Simulation summary

Formula	Symmetry	Functional	Polycrystalline shear wave velocity [km/s]	Debye temperature from elastic constants [K]
V3Co6Zn2Ga intermetallic	Immm, No. 71	PET-OMat-S (machine-learned potential)	2.876	422.6